DFT results

## Ga2SbB2P5 (Cm)
r2SCANh+SOC results
cell volume per atom: 19.3 Å³ per atom

## Zn3SeTe2 (Cc)
SevenNet-0+D3(BJ) (machine-learned potential) results
cell volume per atom: 26.3 Å³ per atom